First-principles data

Sr2MgAg4Ga3 (space group P-4m2); PET-OMAD-S (machine-learned potential) (remark: without LO-TO splitting); ω_max(Γ) 224 cm-1